Task: estimate the r²SCAN on HSE06 geometries result for the vacancy-Sn pair (V_Ga–Sn_Ga) in wurtzite gallium mononitride (charge 0, spin 1, about Cs symmetry, nucleus: Ga with 4 N at 1.92 to 1.95 Å, 1.93 Å from the atom with the most spin, mean of 2 alike).
Answer: C_Q(⁶⁹Ga) 9.31 MHz and ∫(ρ↑ − ρ↓) dV over the atom's Voronoi cell -0.004 electrons